{"formula": "CoFe₂Ni₂Pt₃", "sg": "Pmmm, no. 47", "case": "Ru-for-Fe substitution (RuFe), substituted fraction x = 1/8", "xc": "SOGGA", "near-Fermi-level density of states (DOS, window half-width ≈ 0.4 eV) [states/eV per atom]": 0.914, "DOS spin polarization near E_F [%]": -37.95, "total spin magnetic moment of the cell [μ_B]": 39.98, "maximum local spin moment [μ_B]": 3.085}
{"formula": "Au₂Ni", "sg": "C2/m, no. 12", "case": "(001) facet, 20.1 Å slab", "xc": "hybrid DFT (HSE06)", "computed band-gap energy [eV]": 0.00}
{"formula": "As₂Nb₅P₄Ta", "sg": "Cm, no. 8", "case": "neutral O interstitial (Oᵢ), 36-atom simulation cell", "xc": "DFT (r2SCAN)", "maximum host-atom displacement [Å]": 0.126}
{"formula": "AlAsGa₃N₃", "sg": "Cm, no. 8", "case": "Zn-for-Al substitution (ZnAl) (site 1 of 2), substituted fraction x = 1/4", "xc": "hybrid DFT (HSE06)", "near-Fermi-level density of states (DOS, window half-width ≈ 0.4 eV) [states/eV per atom]": 0.042}